Simulation summary

crystal  space group  method  mass density [g/cm3]  mean nearest-neighbour distance [angstrom]  lattice parameter along the a axis [angstrom]
Li2CaSi  Pm-3m  PBE  1.688  2.734  6.860